| Compound | Symmetry | measured | Theory | Remark | Formation energy [eV per atom] |
|---|---|---|---|---|---|
| Sn2Pb2SSe3 | R3m | - | MACE-MPA-0 (machine-learned potential) | - | -0.49 |
| AgInTe2 | I-42m | AgInTe2 (I-42d): formation enthalpy -123 kJ/mol, or -0.3187 eV/atom | MS2 | doubtful: it includes the strain energy of another functional's geometry | -0.16 |
| AgLaYAl | F-43m | - | LAK | - | -0.34 |
| CGe2Si7 | R3m | - | LDA | doubtful: it includes the strain energy of another functional's geometry | 0.25 |